LAK on r2SCAN geometries gives an H atom (of a hydroxyl; nearest O at 0.979 and 2.01 Å; its O has Zn at 1.91 Å (which has 4 O), Ga at 2.13 Å (5 O), In at 2.31 Å (6 O)) at interstitial H (charge +1; as a hydroxyl; nearest metals Zn at 2.2 Å, In at 2.5 Å, In at 2.6 Å, Ga at 2.6 Å and In at 2.7 Å) in InGaZnO<sub>4</sub> in the amorphous phase (remark: such values missed their lab check, which had only other elements; a learned potential made the glass) a quadrupole coupling C_Q of ²H of 0.251 MHz and a field-gradient asymmetry η of 0.04.